Relaxed structures from a DFT study of C on Si's site next to S on C's site in SiC (P63mc)

They can include metastable forms and reference structures, such as a clean host or a free molecule. Learned potentials proposed many of the starting structures, and made any amorphous part.

A periodic cell (C200SSi199, charge +1, net moment 1 μB), relaxed in HSE06:
400
Lattice="15.3638 0 0 -7.6819 13.3055 0 0 0 20.1123" pbc="T T T"
Si 9.217 0.001 -0.001
Si 12.292 0.001 -0.001
Si -1.536 2.661 -0.002
Si 7.681 2.661 -0.002
Si 10.754 2.661 -0.001
Si 0 5.323 0
Si 3.072 5.323 0.001
Si 6.145 5.323 0
Si 1.536 7.985 -0.001
Si 4.609 7.985 -0.001
Si 3.072 10.647 -0.001
C -0.001 0.001 1.883
C 3.072 0 1.881
C 6.145 0.001 1.883
C 9.216 0 1.888
C 12.292 0 1.888
C -1.535 2.659 1.887
C 1.535 2.66 1.884
C 4.61 2.66 1.884
C 7.68 2.659 1.887
C 10.754 2.659 1.887
C -3.073 5.32 1.885
C 0.001 5.32 1.887
C 3.072 5.321 1.889
C 6.144 5.32 1.887
C 9.218 5.32 1.885
C -1.536 7.98 1.881
C 1.536 7.984 1.886
C 4.609 7.984 1.886
C 7.681 7.98 1.881
C 10.754 7.98 1.879
C -3.072 10.643 1.879
C 0.001 10.647 1.883
C 3.072 10.646 1.886
C 6.144 10.647 1.883
C 9.217 10.643 1.879
Si 0.001 1.773 2.515
Si 3.072 1.777 2.506
Si 6.144 1.773 2.515
Si 9.217 1.774 2.515
Si 12.291 1.774 2.515
Si -1.536 4.433 2.513
Si 1.537 4.432 2.516
Si 4.608 4.432 2.516
Si 7.681 4.433 2.513
Si 10.754 4.433 2.513
Si -3.073 7.093 2.508
Si 0.001 7.094 2.511
Si 3.072 7.096 2.513
Si 6.144 7.094 2.511
Si 9.217 7.093 2.508
Si -4.61 9.753 2.499
Si -1.532 9.753 2.501
Si 1.537 9.758 2.512
Si 4.608 9.758 2.512
Si 7.677 9.753 2.501
Si -6.148 12.418 2.503
Si -3.071 12.418 2.503
Si -0.003 12.42 2.516
Si 3.072 12.42 2.515
Si 6.148 12.42 2.516
C 0.004 1.771 4.413
C 3.072 1.777 4.4
C 6.141 1.771 4.413
C 9.216 1.773 4.408
C 12.292 1.773 4.408
C -1.535 4.431 4.407
C 1.538 4.428 4.411
C 4.607 4.428 4.411
C 7.68 4.431 4.407
C 10.754 4.432 4.406
C -3.072 7.091 4.403
C 0.003 7.09 4.404
C 3.072 7.094 4.405
C 6.142 7.09 4.404
C 9.217 7.091 4.403
C -4.61 9.75 4.394
C -1.526 9.747 4.392
C 7.671 9.747 4.392
C 1.537 9.757 4.405
C 4.608 9.757 4.405
C -6.147 12.413 4.398
C -3.072 12.413 4.398
C -0.007 12.42 4.416
C 3.072 12.42 4.41
C 6.152 12.42 4.416
Si 0.009 0.002 5.039
Si 3.072 0.008 4.99
Si 6.135 0.002 5.039
Si 9.216 0.001 5.031
Si 12.293 0.001 5.031
Si -1.535 2.658 5.029
Si 1.538 2.656 5.037
Si 4.607 2.656 5.037
Si 7.68 2.659 5.029
Si 10.754 2.658 5.027
Si 0.002 5.317 5.026
Si 3.072 5.32 5.028
Si 6.142 5.317 5.026
Si 9.217 5.316 5.024
Si 12.292 5.316 5.024
Si -1.532 7.974 5.019
Si 1.537 7.981 5.024
Si 4.608 7.981 5.024
Si 7.677 7.974 5.019
Si 10.754 7.974 5.018
Si -3.058 10.629 4.984
Si 0.002 10.642 5.023
Si 3.072 10.644 5.025
Si 6.142 10.642 5.023
Si 9.203 10.629 4.984
C 0.026 0.002 6.947
C 6.119 0.002 6.947
C 9.211 0.001 6.92
C 12.298 0.001 6.92
C 1.547 2.647 6.934
C 4.598 2.647 6.934
C -1.53 2.657 6.916
C 7.675 2.657 6.916
C 10.754 2.657 6.914
C 0.006 5.314 6.914
C 3.072 5.324 6.913
C 6.139 5.314 6.914
C 9.216 5.314 6.913
C 12.293 5.314 6.913
C -1.53 7.972 6.908
C 1.537 7.982 6.912
C 4.608 7.982 6.912
C 7.675 7.972 6.908
C 10.754 7.972 6.912
C -3.053 10.62 6.879
C -0.002 10.641 6.912
C 3.072 10.644 6.913
C 6.146 10.641 6.912
C 9.198 10.62 6.879
C -4.61 13.295 6.878
Si -4.61 11.503 7.306
Si 7.669 0.887 7.549
Si 10.754 0.885 7.544
Si 13.84 0.887 7.549
Si 0.007 3.541 7.548
Si 6.138 3.541 7.548
Si 9.215 3.539 7.542
Si 12.293 3.539 7.542
Si -1.531 6.195 7.539
Si 1.537 6.209 7.543
Si 4.607 6.209 7.543
Si 7.676 6.195 7.539
Si 10.754 6.193 7.539
Si -3.066 8.845 7.527
Si 9.211 8.845 7.527
Si 0.003 8.865 7.539
Si 3.072 8.87 7.541
Si 6.142 8.865 7.539
Si -1.532 11.526 7.537
Si 1.537 11.531 7.54
Si 4.608 11.531 7.54
Si 7.677 11.526 7.537
Si 1.583 0.878 7.591
Si 4.562 0.878 7.591
Si 3.072 3.558 7.554
C 7.63 0.881 9.439
C 10.754 0.883 9.436
C 13.878 0.881 9.439
C 0.01 3.541 9.438
C 6.135 3.541 9.438
C 9.213 3.534 9.434
C 12.296 3.534 9.434
C 3.072 3.581 9.443
C -1.528 6.184 9.432
C 1.535 6.216 9.436
C 4.61 6.216 9.436
C 7.673 6.184 9.432
C 10.754 6.19 9.432
C -3.052 8.811 9.426
C 9.197 8.811 9.426
C 0.001 8.867 9.434
C 3.072 8.875 9.434
C 6.143 8.867 9.434
C -1.523 11.52 9.435
C 1.54 11.534 9.432
C 4.605 11.534 9.432
C 7.668 11.52 9.435
S -4.61 11.567 9.448
C 1.719 0.88 9.542
C 4.426 0.88 9.542
Si 0.071 0.002 10.076
Si 6.074 0.002 10.076
Si 9.201 0.002 10.057
Si 12.308 0.002 10.057
Si -1.524 2.658 10.06
Si 1.558 2.69 10.082
Si 4.587 2.69 10.082
Si 7.669 2.658 10.06
Si 10.754 2.655 10.057
Si 0.01 5.314 10.059
Si 3.072 5.342 10.063
Si 6.135 5.314 10.059
Si 9.214 5.306 10.056
Si 12.295 5.306 10.056
Si -1.509 7.941 10.058
Si 7.654 7.941 10.058
Si 1.54 7.985 10.059
Si 4.605 7.985 10.059
Si 10.754 7.951 10.059
Si -2.892 10.502 10.12
Si 9.036 10.502 10.12
Si 0.026 10.64 10.059
Si 3.072 10.648 10.057
Si 6.118 10.64 10.059
C 3.072 0.564 10.261
C 3.072 0.1 11.762
C 0 0.009 11.943
C 6.145 0.009 11.943
C 9.214 0.004 11.94
C 12.295 0.004 11.94
C -1.536 2.665 11.943
C 7.68 2.665 11.943
C 10.754 2.661 11.942
C -3.072 5.321 11.941
C -0.001 5.33 11.944
C 3.072 5.337 11.948
C 6.146 5.33 11.944
C 9.217 5.321 11.941
C -1.534 7.983 11.943
C 1.536 7.991 11.944
C 4.609 7.991 11.944
C 7.679 7.983 11.943
C 10.754 7.978 11.938
C 0.002 10.647 11.943
C 6.143 10.647 11.943
C 3.072 10.65 11.941
C 1.531 2.692 11.957
C 4.614 2.692 11.957
C -3.064 10.637 11.951
C 9.208 10.637 11.951
Si -6.127 12.455 12.509
Si -3.092 12.455 12.509
Si 0.002 1.79 12.574
Si 3.072 1.82 12.566
Si 6.143 1.79 12.574
Si 9.217 1.778 12.572
Si 12.292 1.778 12.572
Si -1.535 4.438 12.574
Si 7.679 4.438 12.574
Si 10.754 4.434 12.572
Si 1.535 4.456 12.583
Si 4.61 4.456 12.583
Si -3.07 7.091 12.573
Si 0.004 7.099 12.577
Si 3.072 7.107 12.578
Si 6.141 7.099 12.577
Si 9.214 7.091 12.573
Si -4.61 9.744 12.57
Si -1.518 9.751 12.592
Si 1.54 9.762 12.576
Si 4.605 9.762 12.576
Si 7.663 9.751 12.592
Si -0.001 12.423 12.571
Si 3.072 12.425 12.569
Si 6.146 12.423 12.571
C -6.126 12.434 14.416
C -3.093 12.434 14.416
C 0.001 1.782 14.461
C 3.072 1.787 14.457
C 6.144 1.782 14.461
C 9.217 1.778 14.462
C 12.292 1.778 14.462
C -1.536 4.44 14.464
C 1.536 4.448 14.47
C 4.608 4.448 14.47
C 7.68 4.44 14.464
C 10.754 4.438 14.462
C -3.073 7.099 14.462
C 0 7.103 14.466
C 3.072 7.105 14.467
C 6.145 7.103 14.466
C 9.217 7.099 14.462
C -4.61 9.758 14.452
C -1.535 9.762 14.469
C 1.536 9.764 14.464
C 4.609 9.764 14.464
C 7.68 9.762 14.469
C -0.004 12.423 14.459
C 3.072 12.424 14.46
C 6.149 12.423 14.459
Si 0.008 0.007 15.067
Si 3.072 0.015 15.073
Si 6.137 0.007 15.067
Si 9.217 0.005 15.083
Si 12.292 0.005 15.083
Si -1.537 2.666 15.085
Si 1.536 2.672 15.085
Si 4.609 2.672 15.085
Si 7.682 2.666 15.085
Si 10.754 2.664 15.085
Si -3.073 5.324 15.085
Si -0.001 5.329 15.09
Si 3.072 5.332 15.092
Si 6.146 5.329 15.09
Si 9.218 5.324 15.085
Si -4.61 7.984 15.083
Si -1.537 7.985 15.089
Si 1.536 7.99 15.089
Si 4.609 7.99 15.089
Si 7.681 7.985 15.089
Si -6.141 10.657 15.067
Si -3.078 10.657 15.067
Si 0.002 10.651 15.088
Si 3.072 10.651 15.086
Si 6.143 10.651 15.088
C 0.005 0.002 16.956
C 3.072 0.006 16.959
C 6.14 0.002 16.956
C 9.217 0.003 16.968
C 12.291 0.003 16.968
C -1.536 2.664 16.969
C 1.536 2.667 16.969
C 4.608 2.667 16.969
C 7.681 2.664 16.969
C 10.754 2.663 16.97
C -3.073 5.325 16.97
C -0.001 5.327 16.973
C 3.072 5.328 16.975
C 6.146 5.327 16.973
C 9.218 5.325 16.97
C -4.61 7.987 16.965
C -1.537 7.987 16.971
C 1.536 7.988 16.973
C 4.609 7.988 16.973
C 7.682 7.987 16.971
C 0 10.649 16.97
C 3.072 10.649 16.97
C 6.145 10.649 16.97
C -6.145 10.653 16.955
C -3.074 10.653 16.955
Si 1.537 0.892 17.593
Si 4.608 0.892 17.593
Si 7.679 0.889 17.593
Si 10.754 0.889 17.599
Si 13.83 0.889 17.593
Si 9.218 3.55 17.599
Si 12.291 3.55 17.599
Si -0.001 3.552 17.599
Si 3.072 3.553 17.6
Si 6.145 3.552 17.599
Si -1.538 6.212 17.6
Si 1.536 6.213 17.602
Si 4.609 6.213 17.602
Si 7.682 6.212 17.6
Si 10.754 6.212 17.597
Si -3.074 8.877 17.591
Si 0 8.874 17.6
Si 3.072 8.875 17.601
Si 6.145 8.874 17.6
Si 9.218 8.877 17.591
Si -4.61 11.538 17.589
Si -1.538 11.536 17.592
Si 1.536 11.535 17.599
Si 4.608 11.535 17.599
Si 7.683 11.536 17.592
C 1.536 0.889 19.485
C 4.609 0.889 19.485
C 7.68 0.888 19.486
C 10.754 0.887 19.491
C 13.828 0.888 19.486
C -0.001 3.549 19.49
C 3.072 3.55 19.491
C 6.145 3.55 19.49
C 9.218 3.548 19.491
C 12.291 3.548 19.491
C -1.537 6.21 19.49
C 1.536 6.211 19.493
C 4.609 6.211 19.493
C 7.682 6.21 19.49
C 10.754 6.21 19.488
C -3.073 8.873 19.484
C 0 8.873 19.49
C 3.072 8.873 19.492
C 6.145 8.873 19.49
C 9.218 8.873 19.484
C -4.61 11.534 19.482
C -1.537 11.534 19.485
C 1.536 11.534 19.49
C 4.608 11.534 19.49
C 7.682 11.534 19.485
Si 0 0.002 20.107
Si 3.072 0.002 20.105
Si 6.145 0.002 20.107
Si 1.536 2.662 20.109
Si 4.609 2.662 20.109
Si -3.073 5.322 20.11
Si 9.218 5.322 20.11
Si -4.61 7.984 20.104
Si -1.537 7.984 20.106
Si 7.682 7.984 20.106
Si -6.146 10.646 20.103
Si -3.073 10.646 20.103
Si 0 10.648 20.108
Si 6.145 10.648 20.108

A periodic cell (C200SSi199), relaxed in HSE06:
400
Lattice="15.3638 0 0 -7.6819 13.3055 0 0 0 20.1123" pbc="T T T"
Si 9.217 0.002 -0.002
Si 12.292 0.002 -0.002
Si -1.535 2.662 -0.002
Si 10.754 2.662 -0.001
Si 0 5.323 -0.001
Si 3.073 5.323 0
Si 6.145 5.323 -0.001
Si 1.536 7.985 -0.001
Si 4.609 7.985 -0.001
Si 3.073 10.647 -0.001
C 0 0.001 1.882
C 3.073 0 1.881
C 6.145 0.001 1.882
C 9.217 0 1.887
C 12.292 0 1.887
C -1.535 2.66 1.886
C 1.535 2.661 1.883
C 4.61 2.661 1.883
C 7.68 2.66 1.886
C 10.754 2.66 1.887
C -3.073 5.32 1.885
C 0.001 5.321 1.886
C 3.073 5.321 1.888
C 6.145 5.321 1.886
C 9.218 5.32 1.885
C -1.536 7.981 1.881
C 1.536 7.984 1.885
C 4.609 7.984 1.885
C 7.681 7.981 1.881
C 10.754 7.981 1.879
C -3.072 10.643 1.879
C 0.001 10.647 1.883
C 3.073 10.646 1.886
C 6.144 10.647 1.883
C 9.217 10.643 1.879
Si 0.002 1.773 2.517
Si 3.073 1.777 2.508
Si 6.143 1.773 2.517
Si 9.217 1.774 2.516
Si 12.292 1.774 2.516
Si -1.535 4.433 2.515
Si 1.537 4.432 2.517
Si 4.608 4.432 2.517
Si 7.681 4.433 2.515
Si 10.754 4.433 2.514
Si -3.072 7.094 2.51
Si 0.001 7.094 2.512
Si 3.073 7.096 2.513
Si 6.144 7.094 2.512
Si 9.218 7.094 2.51
Si -4.609 9.754 2.501
Si -1.533 9.754 2.503
Si 1.537 9.758 2.512
Si 4.608 9.758 2.512
Si 7.678 9.754 2.503
Si -6.147 12.419 2.505
Si -3.071 12.419 2.505
Si -0.003 12.42 2.516
Si 3.073 12.42 2.516
Si 6.148 12.42 2.516
C 0.004 1.771 4.412
C 3.073 1.778 4.399
C 6.141 1.771 4.412
C 9.216 1.774 4.409
C 12.293 1.774 4.409
C -1.535 4.432 4.407
C 1.538 4.429 4.41
C 4.607 4.429 4.41
C 7.68 4.432 4.407
C 10.754 4.432 4.406
C -3.072 7.092 4.404
C 0.003 7.091 4.404
C 3.073 7.096 4.403
C 6.142 7.091 4.404
C 9.217 7.092 4.404
C -1.528 9.748 4.394
C 7.673 9.748 4.394
C -4.609 9.751 4.395
C 1.537 9.757 4.405
C 4.608 9.757 4.405
C -6.146 12.414 4.398
C -3.072 12.414 4.398
C -0.006 12.42 4.414
C 3.073 12.42 4.41
C 6.151 12.42 4.414
Si 0.009 0.002 5.041
Si 3.073 0.01 4.998
Si 6.136 0.002 5.041
Si 9.216 0.001 5.032
Si 12.293 0.001 5.032
Si -1.533 2.659 5.033
Si 1.539 2.655 5.042
Si 4.606 2.655 5.042
Si 7.678 2.659 5.033
Si 10.754 2.659 5.029
Si 0.003 5.316 5.03
Si 3.073 5.321 5.028
Si 6.142 5.316 5.03
Si 9.216 5.316 5.027
Si 12.292 5.316 5.027
Si -1.532 7.975 5.021
Si 1.538 7.982 5.026
Si 4.607 7.982 5.026
Si 7.677 7.975 5.021
Si 10.754 7.975 5.02
Si -3.06 10.632 4.991
Si 0.002 10.643 5.025
Si 3.073 10.645 5.027
Si 6.143 10.643 5.025
Si 9.205 10.632 4.991
C 0.023 0.001 6.941
C 6.122 0.001 6.941
C 9.211 0.001 6.919
C 12.297 0.001 6.919
C 1.547 2.645 6.932
C 4.598 2.645 6.932
C -1.529 2.658 6.918
C 7.674 2.658 6.918
C 10.754 2.658 6.915
C 0.007 5.314 6.914
C 3.073 5.326 6.908
C 6.139 5.314 6.914
C 9.215 5.314 6.913
C 12.294 5.314 6.913
C -1.531 7.973 6.909
C 1.537 7.983 6.912
C 4.608 7.983 6.912
C 7.676 7.973 6.909
C 10.754 7.972 6.912
C -3.056 10.622 6.884
C -0.001 10.641 6.912
C 3.073 10.645 6.913
C 6.146 10.641 6.912
C 9.201 10.622 6.884
C -4.609 13.297 6.88
Si -4.609 11.51 7.33
Si 10.754 0.885 7.545
Si 9.213 3.539 7.545
Si 12.296 3.539 7.545
Si -1.529 6.195 7.542
Si 1.539 6.208 7.545
Si 4.606 6.208 7.545
Si 7.675 6.195 7.542
Si 10.754 6.193 7.541
Si -3.067 8.847 7.53
Si 9.212 8.847 7.53
Si 0.003 8.865 7.541
Si 3.073 8.87 7.543
Si 6.142 8.865 7.541
Si -1.532 11.528 7.541
Si 1.536 11.532 7.542
Si 4.609 11.532 7.542
Si 7.677 11.528 7.541
Si 1.579 0.875 7.604
Si 4.566 0.875 7.604
Si 7.667 0.887 7.551
Si 13.842 0.887 7.551
Si 0.012 3.539 7.561
Si 6.133 3.539 7.561
Si 3.073 3.558 7.556
C 7.632 0.88 9.438
C 10.755 0.882 9.436
C 13.877 0.88 9.438
C 0.021 3.542 9.446
C 6.124 3.542 9.446
C 9.211 3.534 9.436
C 12.298 3.534 9.436
C 3.073 3.593 9.432
C -1.528 6.187 9.433
C 1.536 6.218 9.436
C 4.609 6.218 9.436
C 7.673 6.187 9.433
C 10.754 6.189 9.432
C -3.056 8.815 9.426
C 9.201 8.815 9.426
C 0.002 8.866 9.434
C 3.073 8.876 9.435
C 6.143 8.866 9.434
C -1.521 11.516 9.436
C 1.539 11.534 9.433
C 4.606 11.534 9.433
C 7.666 11.516 9.436
C 1.693 0.878 9.528
C 4.452 0.877 9.528
S -4.609 11.616 9.473
Si 0.081 0.006 10.069
Si 6.064 0.006 10.069
Si 9.198 0.004 10.056
Si 12.311 0.004 10.056
Si -1.511 2.661 10.058
Si 1.601 2.652 10.098
Si 4.545 2.652 10.098
Si 7.657 2.661 10.058
Si 10.754 2.656 10.057
Si 0.012 5.307 10.058
Si 3.073 5.337 10.059
Si 6.133 5.307 10.058
Si 9.212 5.305 10.056
Si 12.297 5.305 10.056
Si -1.511 7.943 10.058
Si 7.656 7.943 10.058
Si 1.54 7.983 10.058
Si 4.605 7.983 10.058
Si 10.754 7.952 10.059
Si -2.902 10.511 10.118
Si 9.047 10.511 10.118
Si 0.023 10.639 10.06
Si 3.073 10.649 10.057
Si 6.122 10.639 10.06
C 3.073 0.784 10.343
C 3.073 0.081 11.785
C 0.005 0.007 11.941
C 6.141 0.007 11.941
C 9.213 0.003 11.94
C 12.296 0.003 11.94
C -1.537 2.663 11.943
C 7.682 2.663 11.943
C 10.754 2.66 11.942
C -3.072 5.32 11.941
C -0.001 5.332 11.946
C 3.073 5.337 11.948
C 6.146 5.332 11.946
C 9.217 5.32 11.941
C -1.533 7.981 11.944
C 1.537 7.991 11.945
C 4.608 7.991 11.945
C 7.678 7.981 11.944
C 10.754 7.976 11.938
C 0.003 10.646 11.943
C 3.073 10.65 11.942
C 6.142 10.646 11.943
C 1.517 2.698 11.968
C 4.628 2.698 11.968
C -3.06 10.632 11.952
C 9.205 10.632 11.952
Si 3.073 1.805 12.503
Si -6.114 12.455 12.506
Si -3.105 12.454 12.506
Si 0.005 1.79 12.573
Si 6.14 1.79 12.573
Si 9.215 1.778 12.569
Si 12.293 1.778 12.569
Si -1.531 4.436 12.571
Si 7.677 4.436 12.571
Si 10.754 4.433 12.57
Si 1.533 4.451 12.582
Si 4.612 4.451 12.582
Si -3.069 7.09 12.571
Si 0.004 7.098 12.574
Si 3.073 7.104 12.575
Si 6.141 7.098 12.574
Si 9.214 7.09 12.571
Si -4.609 9.747 12.567
Si -1.519 9.751 12.588
Si 1.54 9.762 12.574
Si 4.605 9.762 12.574
Si 7.664 9.751 12.588
Si -0.007 12.424 12.567
Si 3.073 12.425 12.567
Si 6.152 12.424 12.567
C 3.073 1.793 14.443
C -6.127 12.433 14.418
C -3.092 12.433 14.418
C 0 1.781 14.463
C 6.145 1.781 14.463
C 9.217 1.778 14.461
C 12.292 1.778 14.461
C -1.535 4.44 14.464
C 7.68 4.44 14.464
C 10.754 4.438 14.462
C 1.536 4.451 14.472
C 4.609 4.451 14.472
C -3.072 7.099 14.461
C 0 7.103 14.466
C 3.073 7.106 14.467
C 6.145 7.103 14.466
C 9.217 7.099 14.461
C -4.609 9.758 14.451
C -1.535 9.762 14.468
C 1.536 9.764 14.465
C 4.609 9.764 14.465
C 7.68 9.762 14.468
C -0.004 12.423 14.458
C 3.073 12.424 14.46
C 6.149 12.423 14.458
Si 0.01 0.006 15.065
Si 3.073 0.027 15.061
Si 6.135 0.006 15.065
Si 9.216 0.005 15.08
Si 12.293 0.005 15.08
Si -1.534 2.664 15.083
Si 1.544 2.669 15.075
Si 4.601 2.669 15.075
Si 7.679 2.664 15.083
Si 10.754 2.663 15.082
Si -3.072 5.323 15.083
Si 0.001 5.328 15.087
Si 3.073 5.332 15.09
Si 6.144 5.328 15.087
Si 9.217 5.323 15.083
Si -4.609 7.985 15.08
Si -1.536 7.986 15.086
Si 1.536 7.989 15.087
Si 4.609 7.989 15.087
Si 7.681 7.986 15.086
Si -6.14 10.66 15.064
Si -3.078 10.66 15.064
Si 0.001 10.652 15.085
Si 3.073 10.651 15.084
Si 6.144 10.652 15.085
C 0.005 0.002 16.957
C 3.073 0.007 16.956
C 6.14 0.002 16.957
C 9.217 0.003 16.967
C 12.292 0.003 16.967
C -1.536 2.665 16.969
C 1.536 2.668 16.967
C 4.609 2.668 16.967
C 7.681 2.665 16.969
C 10.754 2.664 16.969
C -3.073 5.325 16.969
C -0.001 5.328 16.973
C 3.073 5.329 16.975
C 6.147 5.328 16.973
C 9.218 5.325 16.969
C -4.609 7.988 16.965
C -1.537 7.987 16.97
C 1.536 7.988 16.972
C 4.609 7.988 16.972
C 7.682 7.987 16.97
C 0 10.649 16.97
C 3.073 10.649 16.97
C 6.145 10.649 16.97
C -6.144 10.653 16.955
C -3.074 10.653 16.955
Si 1.538 0.893 17.589
Si 4.607 0.893 17.589
Si 7.678 0.889 17.591
Si 10.754 0.89 17.597
Si 13.831 0.889 17.591
Si 9.218 3.55 17.598
Si 12.291 3.55 17.598
Si 0.001 3.551 17.597
Si 3.073 3.552 17.596
Si 6.144 3.551 17.597
Si -1.537 6.212 17.599
Si 1.536 6.213 17.601
Si 4.609 6.213 17.601
Si 7.682 6.212 17.599
Si 10.754 6.212 17.596
Si -3.074 8.878 17.59
Si 0 8.875 17.598
Si 3.073 8.875 17.599
Si 6.145 8.875 17.598
Si 9.219 8.878 17.59
Si -4.609 11.541 17.586
Si -1.539 11.537 17.591
Si 1.536 11.536 17.598
Si 4.609 11.536 17.598
Si 7.684 11.537 17.591
C 1.536 0.889 19.485
C 4.609 0.889 19.485
C 7.681 0.888 19.486
C 10.754 0.888 19.49
C 13.828 0.888 19.486
C 9.218 3.549 19.491
C 12.291 3.549 19.491
C -0.001 3.55 19.49
C 3.073 3.55 19.49
C 6.146 3.55 19.49
C -1.537 6.21 19.49
C 1.536 6.212 19.493
C 4.609 6.212 19.493
C 7.682 6.21 19.49
C 10.754 6.21 19.488
C -3.073 8.874 19.484
C -0.001 8.873 19.49
C 3.073 8.873 19.491
C 6.146 8.873 19.49
C 9.218 8.874 19.484
C -4.609 11.534 19.482
C -1.537 11.534 19.485
C 1.536 11.534 19.49
C 4.609 11.534 19.49
C 7.682 11.534 19.485
Si 0.001 0.003 20.106
Si 3.073 0.003 20.104
Si 6.144 0.003 20.106
Si 1.536 2.663 20.108
Si 4.609 2.663 20.108
Si 7.681 2.662 20.11
Si -3.073 5.322 20.11
Si 9.218 5.322 20.11
Si -4.609 7.985 20.104
Si -1.537 7.984 20.107
Si 7.682 7.984 20.107
Si -6.145 10.647 20.103
Si -3.073 10.647 20.103
Si 0 10.648 20.108
Si 6.146 10.648 20.108
